Simulation summary

Within r2SCAN meta-GGA, the (331) surface plane of full-Heusler Co2FeAl is found to have a surface energy γ of 2.79 J m⁻².
Within the Bethe-Salpeter equation for an X-ray absorption spectrum (on r2SCAN's bands), ordered Cd0.25Zn0.75S (P-43m) is found to have a BSE absorption cross-section at the first S K-edge peak of 0.32 Mb.
SrBi2Nb2O9 (Cmc21) was studied in HSE06 hybrid DFT, where its computed Eg equals 3.77 eV. When it is measured, the band gap is 3.43 eV (orthorhombic).
Sr5Al6 (P-6m2) was studied in r2SCAN meta-GGA, where its hyperbolic bandwidth equals 0.00 eV, its chroma C* equals 3, its L* value equals 77.3, its a* (CIE 1976 L*a*b*) equals -1, its b* color value (+ yellow, − blue) equals 3 and its smallest principal plasma frequency ħω_p equals 2.39 eV.
BaLaCuS3 (Pnma) was studied in phonons at Γ and the response to a field (r2SCAN), where its AMSET input static dielectric constant ε0 equals 16.1 and its effective polar phonon frequency in energy units equals 31 meV.
Within r2SCAN+U, GdVO4 (I41/amd) is found to have a net magnetization of 0.00 μ_B/atom.
Y3GaS6 (Cmc21) was studied in an independent-particle absorption spectrum (r2SCAN, shifted to HSE06's gap), where its computed absorption onset relative to the band gap equals 0.25 eV, its birefringence at a wavelength of 589 nm equals 0.061 and its refractive index n (λ = 589 nm) equals 2.54.
MgGa2SnN4 (I-42m) was studied in a fit to the RPA's screening (on r2SCAN's bands), where its screening parameter μ equals 1.37 Å⁻¹.
Within r2SCAN+U, Cu2ZnO4 (I41/amd) is found to have a shear modulus G of 40 GPa and an elastic modulus (E) of 106 GPa.
rhodium (Pm-3m) was studied in r2SCAN meta-GGA, where its crystal density equals 10.78 g/cc, its energy relative to competing phases equals 797 meV per atom, its cohesive energy equals 4.64 eV/atom and its Fermi-level density of states equals 1.65 per eV per atom. As measured, Rh (Fm-3m) has a density of 12.41 g/cm³ (wrought metal) and a cohesive energy of 133 kcal/mol, or 5.77 eV per atom (300 K, heat of atomization).
Within G₀W₀@r2SCAN, with spin-orbit coupling where it matters, at 300 K, langasite-type CNGS is found to have a DOS mass of holes mdh from G0W0 quasiparticle bands of 4.47 m0.
Within r2SCAN+rVV10, Sc7V9O24 (P1) is found to have a crystal density of 4.41 g/cc, an energy relative to competing phases of 32 meV per atom and a cohesive energy of 6.76 eV/atom.
ZnIn2GeAs4 (I-42m) (temperature: 300, grain: 20, mass of: Zn, mass: 112.4) was studied in Boltzmann equation in r2SCAN+rVV10, with Zn's mass set to 112.4, where its r2SCAN Boltzmann-transport lattice thermal conductivity κ_lat at 300 K, averaged over x, y and z, with the mass of one element artificially changed equals 12.05 W m⁻¹ K⁻¹, its largest principal value of the r2SCAN BTE lattice thermal conductivity tensor at 300 K with the mass of one element artificially altered equals 12.27 W m⁻¹ K⁻¹, its κ_lat along the lowest-conductivity axis (T = 300 K, BTE, r²SCAN, mass of one atomic species changed) equals 11.62 W m⁻¹ K⁻¹, its lattice thermal conductivity anisotropy κ_max/κ_min at 300 K with one element's mass changed (BTE, r2SCAN) equals 1.06, its direction-averaged κL at 300 K without isotope scattering (r2SCAN phonon BTE, modified atomic mass for one element) equals 12.23 W m⁻¹ K⁻¹ and its average frequency-normalised phonon broadening at 300 K from Boltzmann transport in r2SCAN with a modified mass for one element equals 1.02 %.
Within r2SCAN meta-GGA, the (110) surface plane of Heusler Co2TiAl (Fm-3m) is found to have a work function φ of 4.51 eV.
ZnAlAsSe (R3m) was studied in r2SCAN meta-GGA, where its net magnetization equals 0.00 μ_B/atom.
BeCdGe2P4 (I-4) was studied in r2SCAN meta-GGA, where its net magnetization equals 0.00 μ_B/atom.